DFT results

r2SCAN gives TiRu (Pm-3m) a lattice constant a of 3.072 Å. In the lab, TiRu (Pm-3m) shows a = 3.067 Å (B2). r²SCAN+rVV10 gives Hf(NMe2)4 adsorbed on fluorinated rutile TiO2(110), with 5.2 terminal F and 5.2 bridging F per nm² (coverage 0.87 per nm², intact) (remark: the gap nearly closes, so it's sensitive to the cell and method; the surface is metastable, as it has a lower form; at best metastable, as a reacted form is lower in r2SCAN+rVV10) a deformation energy of the surface of 2.96 eV, a deformation energy of the adsorbate of 2.97 eV, an interaction energy of the deformed adsorbate and surface of -8.74 eV and a nonlocal dispersion term of the adsorption energy of -0.87 eV. ωB97M(2)//PBE0-D3(BJ) predicts that the gas-phase reaction Ir(Me-amd)(CO)2 + NH3 → Ir(NH2)(CO)2 + HMe-amd (Me-amd: N,N'-dimethylacetamidinato) (remark: not checked against measurements) has a reaction enthalpy at 298 K of 131.2 kJ/mol. r²SCAN-D4//ωB97X-D3(BJ) predicts that the gas-phase dissociation GeCl2(thf) → GeCl2 + THF (thf: tetrahydrofuran) (remark: not checked against measurements) has a bond dissociation energy at 0 K of 0.82 eV. LC-ωPBE-D3(BJ)/SMD//B3LYP-D4 gives the aqueous etch step in which water breaks the Ge-H bond of SiGe (modeled as the cluster Ge(SiH3)F2-H) (3 further explicit waters, in pure water, an alternative to the lowest path found, direct path with no adduct) (remark: this method missed its lab check; ωB97M-V's barriers for Ge and SiGe are far above those from measured etch rates) a Gibbs energy barrier at 25 °C (largest rise from the reactants or any minimum reached first) of 124.2 kJ/mol. ωB97M-V//ωB97X-D3(BJ) gives gaseous Ta(OH)3⁻ (anion of: trihydroxotantalum) (remark: the ion is at best metastable) a ground-state spin multiplicity of 2. RPBE//r²SCAN+rVV10 gives the reaction SiH2CH3* → SiH* + CH4(g) (elimination from an adsorbed fragment; the group's CH3 leaves with one of its own H atoms) at two bonded surface atoms (Ge-SiH2CH3 and Ge-H) on Ge(110) surface with its remaining dangling bonds terminated by H (1.36 nm² cell) (remark: not checked against measurements) a reaction energy (to the separated products) of 1.27 eV, a reaction energy (to the adsorbed products, before desorption) of 1.34 eV and a desorption energy of the gaseous product of -0.07 eV. harmonic transition-state theory on RPBE//rev-vdW-DF2 gives the reaction Mo(N(CH3)2)* + O* → Mo(CH3NCH2)* + OH* on Mo(111) a log10 of the forward rate constant in s⁻¹ (200 °C, per site at unit coverages) of 3.0, a log10 of the forward rate constant in s⁻¹ (300 °C, per site at unit coverages) of 4.7, a log10 of the forward rate constant in s⁻¹ (400 °C, per site at unit coverages) of 5.9 and a log10 of the backward rate constant in s⁻¹ (300 °C, per site at unit coverages) of 9.4. r2SCAN predicts that wurtzite Al0.75Sc0.25N carrying Hf on the cation sublattice at 4.17% site occupancy and C on the anion sublattice at 4.17% site occupancy (stress-free, one quasi-random Al34Sc12Hf2C2N46 cell) (remark: the same calculation in r2SCAN+rVV10 missed its lab check) has an optical permittivity perpendicular to c of 4.98 and an optical permittivity along c of 5.33. rev-vdW-DF2//r²SCAN+rVV10 gives the reaction O-H* + Hf(NMe2)4 → O-Hf(NMe2)3* + HNMe2 (Hf(NMe2)4 = tetrakis(dimethylamido)hafnium) at a full inhibitor layer of bis(dimethylamino)dimethylsilane (bound by SiMe2(NMe2)2 + H* → SiC4H12N* + C2H7N; 2.1 per nm²), less one molecule per cell, on OH-terminated amorphous SiO2 (4.1 OH nm⁻²) (1.45 nm² cell) (remark: not checked against measurements; from a constrained structure, not a true saddle; one patch of a glass that a learned potential made; the reference layer relaxed to a lower form; the slab has a lower form) a transition-state energy (relative to the separated reactants) of -0.44 eV and an activation barrier (from the adsorbed state) of 0.23 eV. ωB97X-D3(BJ) predicts that the reactant complex of the gas-phase reaction MoH2Cp2 + SiH3NHSiH3 → MoH(N(SiH3)2)Cp2 + H2 (singlet; second reactant: a molecular model of an imide bridge; surface modeled: silicon nitride) has a Mo-H distance (bond that the reaction breaks) of 1.68 Å, a Mo-H Mayer bond order (bond that the reaction breaks) of 0.82, a H-N distance (bond that the reaction breaks) of 1.02 Å, a H-N Mayer bond order (bond that the reaction breaks) of 0.86, a Mo-N distance (bond that the reaction forms) of 3.76 Å and a Mo-N Mayer bond order (bond that the reaction forms) of 0.00. r²SCAN ΔSCF predicts that an In atom (neighbours O at 2.02, 2.08 and 2.11 Å; H at 1.82 Å; nearest metal Ga at 2.96 Å; 1.82 Å from the defect) at an O vacancy holding one H (charge +1; as H on metal; the missing O was bonded to 2 In, 1 Ga and 1 Zn; nearest metals In at 2.1 Å, In at 2.2 Å, Ga at 2.2 Å, Zn at 2.6 Å and Zn at 3.6 Å) in amorphous multicomponent oxide with In, Ga and Zn cations in a mole ratio of 1:3:2 (remark: not checked against measurements; a learned potential made the glass; without the cell's charged background, about 0.2 eV higher per unit of positive charge) has a core-level In 3d binding-energy shift (relative to its element's mean in the defect-free film) of 0.47 eV. r²SCAN-D4//ωB97X-D3(BJ) gives the Cu(OH) + OH dissociation channel of the isolated Cu(OH)2 molecule (remark: not checked against measurements; the double hybrid and the other functionals disagree) a bond dissociation energy at 0 K of 3.45 eV. LAK on r²SCAN geometries gives an O atom (bonded to 2 In and 1 Zn; 2.51 Å from the defect) at an O vacancy holding two H (charge +2; as one H on metal and a hydroxyl; the missing O was bonded to 2 In and 1 Zn; nearest metals In at 2.1 Å, Zn at 2.1 Å, In at 2.2 Å, Ga at 2.9 Å and Zn at 3.4 Å) in amorphous InGaZnO4 cooled from the melt at 3 K/ps (remark: such values missed their lab check; a learned potential made the glass; the sign means little, as η is near 1) a quadrupole coupling C_Q of ¹⁷O of -4.90 MHz. PBEsol gives the Si vacancy on Si-terminated W5Si3-type W5Si3(110) (ideal cut) (remark: the same calculation in r2SCAN missed its lab check on pure metals' adatoms; another, rearranged cut of this plane is lower) a migration barrier (along [001]) of 1.01 eV and an activation energy of diffusion, formation plus migration (along [001], stoichiometric crystal at 300 °C) of 1.44 eV. a collision-limit estimate on PBE0-D3(BJ) predicts that the gas-phase reaction CrO2Et2 → CrO2Et + Et (remark: not checked against measurements) has a log10 of an upper bound on the high-pressure rate constant in s⁻¹ (200 °C) of 1.0, a log10 of an upper bound on the high-pressure rate constant in s⁻¹ (300 °C) of 4.3 and a log10 of an upper bound on the high-pressure rate constant in s⁻¹ (400 °C) of 6.7.